According to DFT-r2SCAN, SrIn4Bi2 (C2/m, #12) has a lowest optical phonon frequency at Γ (imaginary shown as negative) of 25.71 cm^-1.

At the DFT-r2SCAN level, InAl2PSb2 (P3m1, #156) shows a lowest optical phonon frequency at Γ (imaginary shown as negative) of 40.25 cm^-1, an average κ_L at 300 K of 14.90 W/mK, a phonon thermal conductivity κ_ph in the plane normal to c at 300 K of 17.22 W/mK, a phonon thermal conductivity along the c-axis at 300 K of 10.27 W/mK and a directionally averaged lattice thermal conductivity at 300 K without isotope scattering of 15.08 W/mK.

At the DFT-PBEsol level, BaAg2S2 (P-3m1, #164) shows a lowest optical phonon frequency at Γ (imaginary shown as negative) of 53.77 cm^-1.

According to optPBE-vdW, Fr2MoAgCl6 (Fm-3m) has a lowest optical phonon frequency at Γ (imaginary shown as negative) of 40.98 cm^-1.